DFT results

Crystal, Case, Method, Remark, O–N(ads) bond length [Å]
surface-hydroxylated anatase TiO₂(001) (4.7 OH_t/nm²), "surface O atom (bonded to N of the adsorbate; 1.1 Å above the adsorbate-free surface's top heavy atom) beside reacted NF3 (split into NO (with O from the slab, with no bond to the surface) and 3 × F (on Ti)), coverage 0.78 × 10¹⁴ cm⁻²", r²SCAN+rVV10, the real surface's full reconstruction is left out; other products may be lower, 1.09